Calculated properties

RPBE on r2SCAN geometries predicts that interstitial La in amorphous Mo2C (optimized from starting points in the largest free-volume pockets, avg. over sites) (remark: the same calculation in r2SCAN missed its lab check; a learned potential made the glass; a lower path may be missing; single hops understate the barrier to diffusion) has an Em of the easiest single hop of 2.51 eV and an E_sol at the TS of the minimum-barrier hop (vs. bulk La) of 4.14 eV.

ωB97M-V/SMD//B3LYP-D4 with no outer waters gives [Bi(C6H4O2)2]⁻ dissolved in water (distorted seesaw, singlet, ligand bound by 4 phenolic O; ligand, in any protonation state: catecholate) a Bi IAO atomic charge of 1.69 e and a mean intrinsic atomic orbital charge per catecholate ligand of -1.34 e.

HSE06//r2SCAN+rVV10 gives initially bare α-Al2O3(1-102), after adsorbing 1.6 HF per nm² (1.22 nm² cell) a modification-induced vacuum level shift, measured against the potential deep inside the slab of 0.61 eV.

r2SCAN meta-GGA gives a Ga atom (with a share of the trapped electrons; neighbours O at 1.90, 1.93 and 2.04 Å; nearest metal Zn at 2.60 Å; 1.69 Å from the defect) at an O vacancy (charge 0; the missing O was bonded to 1 In, 1 Ga and 1 Zn; nearest metals Ga at 1.7 Å, Zn at 1.9 Å, In at 2.4 Å, Zn at 3.0 Å and Zn at 3.5 Å) in amorphous In-Ga-Zn-O (In:Ga:Zn = 4:2:3) (remark: such values missed their lab check; a learned potential made the glass; the sign means little, as η is near 1) a C_Q(⁷¹Ga) of -25.3 MHz and a quadrupole asymmetry parameter η of 0.98.

r2SCAN meta-GGA gives polar orthorhombic (Pca21) HfO2 with Sr on 6.25% of the cation sites and Mo on 6.25% of the cation sites (stress-free, one quasi-random Hf28Sr2Mo2O64 cell) (remark: not checked against measurements) an average ion-clamped dielectric constant ε∞ of 4.89.

ωB97M-V/SMD//B3LYP-D4 predicts that the second intermediate in the aqueous cleavage of the Si-O bond of SiF3-OGa(OH)2(H2O) (a cluster model of a silicate of Ga) by water (helped by H3PO4) (3 further explicit waters, etchant at 1 mol/L, associative path; at this point: adduct) has a Wiberg index of the scissile Si–O bond to the leaving group of 0.59, an IAO atomic charge at the Si centre of 2.02 e and a q_IAO(leaving O) of -0.84 e.

ωB97M-V/SMD//B3LYP-D4 gives the second intermediate in the aqueous oxidation of the Si-Si bond of SiH2(NH2)-SiH3 (a cluster model of silicon-rich nitride) by H2O2 (3 further explicit waters, etchant at 1 mol/L, multistep oxidation; at this point: adduct) a Si–Si(leaving group) Wiberg bond index of 0.96, an IAO atomic charge at the Si centre of 0.81 e, a q_IAO(leaving Si) of 0.33 e and a WBI(Si–O, new bond) of 0.51.

r2SCAN+rVV10 gives the etch step *GaCl2 + Cl2(g) → *GaCl2-Cl + Cl (on 1 P), where Cl is shared with Ga (Cl2 splitting its Cl-Cl bond; once the site has reacted with 2 Cl2) on clean GaP(110) (cell area 1.25 nm²) (remark: the molecule first splits at other atoms; the saddle covers only a later part of the step; so low a frequency is only rough) a TS imaginary frequency (lower bound) of 79 cm^-1.

r2SCAN+rVV10//rev-vdW-DF2 gives the elementary step CH3OH* + F* ⟶ CH3O* + HF* on F-precovered Mo(321) at 10.8 F per nm² (supercell area of 1.11 nm²) (remark: the same calculation in rev-vdW-DF2 missed its lab check on clean surfaces' barriers; it binds differently on the clean surface) an ETS(covered) − ETS(clean), both relative to the gas phase of 1.14 eV.

ωB97X-D3(BJ) gives an intermediate of the gas-phase ligand exchange TiBr4 + TiCl4 → TiBr3Cl + TiBrCl3 (singlet, with both the old and the new bonds) a S − S(separated reactants) at 298 K and 1 bar of -146.9 J/(mol K) and a Hirshfeld charge of the first reactant fragment of 0.04 e.

HSE06 hybrid DFT gives Li on In's site in InAl7N8 (Cm) (an ordered alloy) (remark: a charge may not be stable; a further charge may be stable) a highest stable defect charge state of 4 e.

r2SCAN on r2SCAN+rVV10 geometries predicts that the reaction In-O + H2S → In-SH + H-O of one molecule with one In-O bond in amorphous phase of InGaZnO4 (minimum encountered when sampling such bonds) (remark: the same calculation in r2SCAN+rVV10 missed its lab check on reaction energies; a learned potential made the glass; the search is unsure in glasses with a metal; the attacked bond doesn't fully break) has a ΔEr with respect to the isolated gas molecule and the empty glass host (exothermic if < 0) of 0.03 eV.

r2SCAN meta-GGA gives a CuYP2Se6 monolayer with the CuInP2S6 prototype structure (nonpolar reference, at the polar phase's lattice) (remark: not checked against measurements) a total energy referenced to the polar configuration of 105.47 meV per 10-atom cell.

HSE06 on r2SCAN geometries predicts that an In atom (bonded to 6 O; 2.78 Å from the defect) at an O vacancy holding two H (charge +2; as one H on metal and a hydroxyl; the missing O was bonded to 4 In; nearest metals In at 2.1 Å, In at 2.3 Å, In at 2.3 Å, In at 2.6 Å and Ga at 3.5 Å) in amorphous In-Ga-Zn oxide (In:Ga:Zn = 3:1:2) (remark: such values missed their lab check, which had only other elements; a learned potential made the glass) has an indium-115 quadrupolar coupling C_Q of -367 MHz.

HSE06 on r2SCAN geometries gives an H atom (of a hydroxyl; nearest O at 0.977 and 1.97 Å; its O has In at 2.24 Å (which has 6 O), In at 2.40 Å (6 O), In at 2.47 Å (6 O)) at interstitial H (charge +1; as a hydroxyl; nearest metals In at 2.4 Å, In at 2.6 Å, In at 2.6 Å, In at 2.8 Å and In at 2.9 Å) in amorphous indium gallium oxide with an atomic In:Ga ratio of 3:1 (remark: such values missed their lab check, which had only other elements; a learned potential made the glass) a C_Q (e²qQ/h) of ²H of 0.260 MHz and a quadrupole asymmetry parameter η of 0.04.

RPBE on rescaled r2SCAN geometries predicts that P trapped at a vacancy of Ta in TaC (Fm-3m) (remark: not checked against measurements; the small cell strains the interstitial, raising its energy) has a log₁₀ cv for 50% P trapping at 100 °C (cv in vacancies per host atom) of -79.1, a log₁₀ cv for 50% P trapping at 400 °C (cv in vacancies per host atom) of -44.0 and a log₁₀ cv for 50% P trapping at 800 °C (cv in vacancies per host atom) of -27.7.

r2SCAN+rVV10 gives an isolated Ag adatom on Pt(111) under 3% biaxial compressive strain (remark: the program warned about an electronic state) a distance to the closest Pt atom at the energetically most favorable site of 2.71 Å, a had at the global-minimum site (zero at the clean surface's outermost atom) of 2.19 Å, a net Bader charge at the lowest-energy adsorption site of 0.36 e, a magnitude of the adatom's Hirshfeld magnetic moment (spin only) at the lowest-energy site of 0.00 μB and a hcp−fcc hollow-site energy difference of 0.026 eV.

r2SCAN meta-GGA predicts that the niobium nitride NbN (Fm-3m) ((111)[-1-12] shear loading, all other σij = 0) (remark: in r2SCAN the structure is unstable, or nearly so, even before it's strained) has a d(Nb–N) of the most stretched bond at shear strain γ = 0% of 2.206 Å, a d(Nb–N) of the most stretched bond at shear strain γ = 1.4% of 2.213 Å, a d(Nb–N) of the most stretched bond at shear strain γ = 3.5% of 2.225 Å, a d(Nb–N) of the most stretched bond at shear strain γ = 7% of 2.251 Å, a d(Nb–N) of the most stretched bond at shear strain γ = 10.5% of 2.281 Å and a d(Nb–N) of the most stretched bond at shear strain γ = 14% of 2.316 Å.

DFT (PBEsol) gives the band of the Si-N stretch of NH2 bonded to Hf and Si (one mode per cell) at the reacting site before the step N-Hf(NH2)(NMe2)2* + NH3 → N-Hf(NH2)2(NMe2)* + HNMe2 (earlier: Hf(NMe2)4 binds at N-H and loses NMe2 as HNMe2, then NH3 replaces the grafted group's NMe2 with NH2, releasing HNMe2) on β-phase Si3N4 (0001) surface with areal densities of 6.0 NH2/nm² and 6.0 NH/nm² (1.5 nm² surface cell) a mean bond length ⟨r⟩ of the stretching bonds of 1.765 Å.

r2SCAN+rVV10 gives a free-standing rutile (P42/mnm) GeO2(110) slab with 6 cation layers (clean surface, 2×1 supercell) (remark: not checked against measurements) a separation of cation layers 1 and 2 (layer 1 outermost, mean of the two faces) of 3.137 Å, a separation of cation layers 2 and 3 (layer 1 outermost, mean of the two faces) of 3.121 Å and a separation of cation layers 3 and 4 (layer 1 outermost, mean of the two faces) of 3.106 Å.

PBE0-D3(BJ)/SMD//B3LYP-D4 predicts that Si-Cl acid hydrolysis of Si(SiH3)3-Cl with H3O⁺ (halogen-etched Si cluster model, aqueous) (2 additional explicit water molecules, 1 M etchant, associative mechanism) (remark: this method missed its lab check; no saddle was found, so a constrained structure stands in for it; probably too high, as the hydronium must stay beside the bond) has a ΔG‡(TS1) vs. separated reactants (Si–O formation, 25 °C) of 80.3 kJ/mol and a Gibbs free energy of TS2 (Si–Cl bond cleavage with H transfer) relative to the separated reactants at 25 °C of 84.2 kJ/mol.

LAK on r2SCAN geometries predicts that a Ga atom (bonded to 5 O at 1.87 to 2.15 Å) in amorphous In-Ga-Zn-O (In:Ga:Zn = 1:1:4) (quenched sample no. 6, free of defects) (remark: such values missed their lab check; a learned potential made the glass) has a C_Q(⁷¹Ga) of 11.9 MHz.

rev-vdW-DF2 predicts that the reaction RhCl(CO)2* + H* → Rh(CO)2* + HCl* on Al/Rh-terminated RhAl(110) precovered with 11.9 H per nm² (supercell area of 1.01 nm²) (remark: this method missed its lab check on clean surfaces' barriers) has an activation energy Ea (reference: reactants adsorbed separately) of 1.26 eV.

r2SCAN+rVV10 gives an isolated W atom adsorbed at the B-type ledge of Ag(111) (triangular microfacet geometry) (remark: this method missed its lab check on barriers; the adatom is metastable, as it's lower once it enters or rearranges the surface; it may sink or react before it hops; a lower route may have been missed) an Ea for hopping along the step foot of 0.337 eV.

r2SCAN-D4/SMD//B3LYP-D4 predicts that Si–O bond cleavage in Si(OH)2F-OSi(OH)3 (a cluster model of SiO2) by HF in aqueous solution (6 additional explicit water molecules, 1 M etchant, associative mechanism) (remark: this method missed its lab check; the change with temperature is unreliable) has a decadic logarithm of the Eyring–Polanyi rate per bond in s⁻¹ at 80 °C with etchant at 1 mol dm⁻³ of 7.1.

r2SCAN meta-GGA gives silicon on the tantalum site (SiTa) in tantalum nitride Ta5N6 (P6_3/mcm) (most favorable crystallographically distinct site) a partial charge on silicon from Bader analysis of 3.04 e, a μ(Si) of 0 μB, an Ω_rel of -5.2 Å³ and a shortest Si-N interatomic distance of 1.96 Å.

r2SCAN meta-GGA gives an additional C atom in a-Ir45Ta55 (single cell, lowest-energy configuration, local environment Ta (2.16, 2.17, 2.17, 2.18, 2.21, 2.22 Å)) (remark: a learned potential made the glass) a C net atomic charge (Bader partitioning) of -1.94 e, an approximate V̄_C per atom of 2.7 Å³ and a maximum host-atom displacement d_max (found for tantalum) of 0.22 Å.

LAK on r2SCAN geometries gives an O atom (bonded to 4 In; 3.07 Å from the defect) at interstitial H (charge -1; as H on metal; nearest metals In at 2.0 Å, In at 2.1 Å, In at 2.4 Å, In at 2.8 Å and In at 3.3 Å) in In2O3 (amorphous) (remark: such values missed their lab check; a learned potential made the glass; usually not the lowest form at this charge) a C_Q(¹⁷O) of -1.67 MHz.

PBEsol on r2SCAN geometries predicts that gallium at an interstitial site (Ga_i) in tantalum nitride Ta4N5 (I4/m) (remark: not checked against measurements) has a Ga defect formation energy (reference: elemental bulk Ga) of 2.81 eV.

binary-encounter-Bethe (BEB) theory on G0W0 levels//ωB97X-D3(BJ) predicts that gaseous InMe(iBu) (name: isobutyl(methyl)indium) (remark: not checked against measurements) has a total electron impact ionisation cross-section at 50 eV of 19.6 Å², a total electron impact ionisation cross-section at 70 eV of 20.4 Å², a total electron impact ionisation cross-section at 100 eV of 19.7 Å², a total electron impact ionisation cross-section at 200 eV of 15.5 Å², a total electron impact ionisation cross-section at 500 eV of 9.16 Å² and a total electron impact ionisation cross-section at 1000 eV of 5.58 Å².

r2SCAN meta-GGA gives an unsupported (111) film with a thickness of 0.76 nm, made of cobalt silicide CoSi (P2_13) (non-symmetric slab of 12 atomic layers, top terminated by Co at 0.71 Å above the next Si plane, ordered Cl adsorbate layer at 3 atoms/nm² on that face) (remark: not checked against measurements; magnetic here, unlike the bulk, perhaps spuriously) an E_ads per Cl atom (vs. ½ Cl2, negative = exothermic, ZPE excluded) of -2.10 eV.

LAK on r2SCAN geometries gives an O atom (bonded to 1 In and 3 Zn at 1.97 to 2.19 Å) in amorphous indium zinc oxide with an atomic In:Zn ratio of 1:2 (quenched sample no. 3, free of defects) (remark: such values missed their lab check; a learned potential made the glass) a C_Q(¹⁷O) of -1.96 MHz.